ordered InSe0.75S0.25 (R3m), -2.4% biaxial strain in the (0001) plane | r2SCAN+D3(BJ) | hole mass (harmonic mean over directions): 0.257 m_e
SbBN2 (P3m1) | rev-vdW-DF2 | volume: 13 Å³/atom